First-principles data

Crystal & Symmetry & Case & Theory & Remark & Result \\
\hline
gaseous GeH2Me & - & name: dihydrido(methyl)germanium & binary-encounter-Bethe (BEB) theory on G0W0 levels//ωB97X-D3(BJ) & not checked against measurements & total ionisation cross section σ$_{ion}$ for 10 eV electrons 0.284 Å²; total ionisation cross section σ$_{ion}$ for 12 eV electrons 0.649 Å²; total ionisation cross section σ$_{ion}$ for 15 eV electrons 1.74 Å²; total ionisation cross section σ$_{ion}$ for 20 eV electrons 3.75 Å²; total ionisation cross section σ$_{ion}$ for 30 eV electrons 6.31 Å²; total ionisation cross section σ$_{ion}$ for 50 eV electrons 7.91 Å² \\
(10-14)-oriented NiCl$_2$ surface & - & ligand transfer Cl* + Sn(acac)2 → acac* + SnCl(acac), which hands acac to a top Ni atom (originally bonded to 5 Cl), 1.44 nm² surface cell & r2SCAN+rVV10 & not checked against measurements & energy change of reaction, separated reactants to products after desorption -0.31 eV \\
alpha-quartz SiO$_2$ & P3$_2$21, no. 154 & pair made of a native O interstitial and Si-site Zr, charge +1, spin 1/2, about C1 symmetry, nucleus: Zr with 6 O at 1.89 to 2.52 Å, part of the defect, 2.32 Å from the atom with the most spin & PBEsol on HSE06 geometries & - & e²qQ/h (⁹¹Zr) -65.3 MHz; atomic spin population (Voronoi partitioning) -0.004 electrons \\
4H-SiC & P6$_3$mc, no. 186 & pair made of Si-site Ti and Si-site Sc, 4H polytype, charge 0, spin 1/2, on the quasi-cubic site of Si and the quasi-cubic site of Si, about C1 symmetry, nucleus: Sc with 4 C at 2.08 to 2.17 Å, part of the defect, 2.17 Å from the atom with the most spin & PBEsol on HSE06 geometries & - & atomic spin population (Voronoi partitioning) 0.084 electrons \\
HfF4(100) & - & ligand transfer F* + SiBr4 → Br* + SiFBr3, which hands Br to a top Hf atom (originally bonded to 6 F), 1.52 nm² cell & rev-vdW-DF2//r2SCAN+rVV10 & r2SCAN+rVV10 missed its lab check on barriers & intrinsic barrier from the adsorbed state 0.87 eV; transition-state energy vs. reactants at infinite separation 0.49 eV; reverse barrier from the adsorbed products 0.90 eV \\
bilayer of H-WSeTe (Se-W-Te from the bottom) in AbA BaB stacking & - & registry given bottom first, anions in caps & rev-vdW-DF2 & not checked against measurements & electrostatic potential jump from the vacuum below to the vacuum above 1265.4 mV; interlayer shear frequency ω$_S$ in the rigid-layer model 15.8 cm^-1; layer-breathing mode (LBM) frequency for rigid layers 25.5 cm^-1 \\
a-In-Zn-O (cation ratio In:Zn = 1:2) & - & O atom (bonded to 3 In and 1 Zn; 3.53 Å from the defect) at interstitial H (charge -1; as H on metal; nearest metals Zn at 1.6 Å, In at 2.2 Å, Zn at 2.4 Å, In at 3.1 Å and Zn at 3.1 Å) & r2SCAN & not checked against measurements; a learned potential made the glass; usually not the lowest form at this charge; without the cell's charged background, about 0.2 eV higher per unit of positive charge; with the core hole its sign may differ & initial-state O 1s binding energy relative to the average for oxygen in the defect-free film 0.42 eV; initial-state ΔBE(O 1s) vs. the same atom without the defect -0.05 eV \\
rutile GeO2 & P42/mnm & vanadium (V, which isn't a vacancy) on Ge's site, net spin 1 μB at charge 0 and 2 μB at charge -1 & DD-r2SCAN & such values missed their lab check & lattice relaxation energy in charge state 0, starting from the relaxed structure of charge state -1 0.94 eV; Huang–Rhys factor on the q = 0 potential energy surface, starting from the q = -1 structure 11; energy of the effective phonon mode at charge 0, 1D configuration coordinate for the 0/-1 transition 81 meV; lattice relaxation energy in charge state -1, starting from the relaxed structure of charge state 0 0.95 eV; Huang–Rhys factor on the q = -1 potential energy surface, starting from the q = 0 structure 11; energy of the effective phonon mode at charge -1, 1D configuration coordinate for the 0/-1 transition 80 meV \\
the product complex of the gas-phase ligand exchange WH(O)Cl3 + AlH3 → WH2(O)Cl2 + AlH2Cl & - & singlet & ωB97X-D3(BJ) (ωB97X-V for some structures) & - & molar entropy at 298 K and 1 bar referenced to the isolated reactants -154.6 J/(mol K) \\
iridium interstitial in amorphous Zr$_2$Al$_2$O$_7$ & - & for q = 0, averaged over cells with only the lowest-energy site of each counted & DD-PBE0 on r2SCAN geometries & not checked against measurements; a learned potential made the glass & solution energy referenced to the isolated Ir atom -2.37 eV \\
clean (110) surface of tantalum & - & Cl atom (in Cl4Ta; bonded to Ta, and to Ta of the surface; one of 2 alike) of the adsorbed product of the step TaCl5 → TaCl4* + Cl*, coverage 0.81 × 10¹⁴ cm⁻² & RPBE ΔSCF on r2SCAN+rVV10 geometries & its lab check passed, but had no case like this; the product may have lower forms & E$_B$(Cl 2p3/2) (E$_F$ = 0, calibrated to one experimental line) 199.22 eV \\
single iridium adatom at an A-type step, with its square microfacet, on Hf(0001) & - & - & transition-state theory on r2SCAN+rVV10 with PBEsol's prefactor & this method missed its lab check on barriers; the program warned about an electronic state; the slab's magnetism may be an artefact; the prefactor is assumed, and may be tenfold off & interlayer mass-transport rate per path, exchange mechanism, downward, at 25 °C 10 s⁻¹; interlayer mass-transport rate per path, exchange mechanism, downward, at 100 °C 2000 s⁻¹; interlayer mass-transport rate per path, exchange mechanism, downward, at 250 °C 840000 s⁻¹; interlayer mass-transport rate per path, exchange mechanism, downward, at 400 °C 2.4e+07 s⁻¹ \\
amorphous phase of In-Ga-Zn-O with 1:3:6 cation stoichiometry & - & Ga atom (bonded to 4 O; 3.85 Å from the defect) at interstitial H (charge -1; as H on metal; nearest metals Zn at 1.6 Å, Zn at 1.7 Å, Zn at 2.9 Å, Zn at 3.1 Å and Zn at 3.2 Å) & LAK on r2SCAN geometries & such values missed their lab check; a learned potential made the glass; usually not the lowest form at this charge; includes a lasting rearrangement of the glass & ⁷¹Ga C_Q 5.2 MHz \\
GaSb (F-43m) with a substitutional oxygen concentration of 1.1×10²¹ cm⁻³ (6.25% of the antimony sublattice) & - & periodic array of neutral dopants, undoped r2SCAN+rVV10 lattice, site symmetry 3m, no SOC & TASK on r2SCAN geometries & not checked against measurements; another form is close in energy, and other methods may prefer it; its carriers are neither clearly free nor bound; the conduction band edge is ill-defined & doping-induced shift of the lowest level of the split conduction band edge -1.123 eV; CB-edge spectral weight in the lowest split level 53 %; energy of the second-lowest split conduction-band-edge level in the doped crystal relative to the undoped edge 0.839 eV; spectral weight carried by the second-lowest level arising from the conduction-band-edge splitting 28 %; 3rd-lowest CBM sublevel shift (doped minus undoped) 1.190 eV; spectral weight of level 3 (third-lowest in energy) of the split conduction band edge 10 % \\
heterobilayer with HfS$_2$ on top of polar CuInP$_2$Se$_6$ & - & HfS$_2$(√3×√3)/polar layer(1×1), interlayer twist 30°, polar layer strained to commensurability, its Cu-free face at the interface, its dipole away from the interface & optB86b-vdW & not checked against measurements & valence band discontinuity (E$_v$ of HfS$_2$ minus E$_v$ of the polar layer) -0.839 eV; HfS$_2$ VBM vs. vacuum below the polar layer -6.079 eV; CBM offset ΔE$_{CBM}$ of HfS$_2$ referenced to the polar layer -0.653 eV; conduction-band minimum (CBM) energy of HfS$_2$, with the vacuum level below the polar layer set to zero -4.898 eV \\
MoP & P-6m2, no. 187 & fluorine trapped by the molybdenum vacancy & r2SCAN+rVV10 on rescaled r2SCAN geometries & not checked against measurements & common logarithm of the vacancy content per matrix atom that puts half of the F in F–vacancy complexes at 100 °C -28.1; common logarithm of the vacancy content per matrix atom that puts half of the F in F–vacancy complexes at 400 °C -16.1; common logarithm of the vacancy content per matrix atom that puts half of the F in F–vacancy complexes at 800 °C -10.5 \\